Simulation summary

YbCo2 (space group Fd-3m), +3% biaxial strain in the (001) plane, other dimensions held / GGA-PBEsol / lowest zone-centre optic mode frequency (negative when imaginary) 102.3 cm-1
GeLi2PbS3Se (space group Cm) / GGA-PBEsol / lowest zone-centre optic mode frequency (negative when imaginary) 26.67 cm-1 / ε∞ (isotropic average) 8.365 / isotropically averaged refractive index n(λ → ∞) 2.892